Simulation summary

According to r²SCAN+D3(BJ), CO<sub>2</sub> (C2/c) has a calculated band gap of 7.16 eV.

According to HSE06, LiAgAl<sub>2</sub>Se<sub>4</sub> (I-4) has a calculated band gap of 3.13 eV.

According to WC, Pb<sub>3</sub>Se<sub>2</sub>Te (P2/m) has a calculated band gap of 0.21 eV.

At the vdW-DF3-opt2 level, AuPS<sub>2</sub> (Pm) shows a calculated band gap of 0.54 eV.

According to LDA, MgCdZn<sub>4</sub>Se<sub>6</sub> (P3m1) (-0.75% uniaxial strain along [1-100]) has a calculated band gap of 0.69 eV.

At the HSE06+D3 level, C<sub>7</sub>H<sub>7</sub>FO<sub>4</sub> (P-1) shows a calculated band gap of 3.70 eV.

According to evGW@r²SCAN, Ag6AsPS8 (Pm) (on the lattice of Ag6AsPSe8) has a calculated band gap of 1.95 eV.

At the HSE06+D3 level, C<sub>8</sub>H<sub>6</sub>Se<sub>2</sub> (P2<sub>1</sub>/c) (at 3 GPa) shows a calculated band gap of 2.99 eV.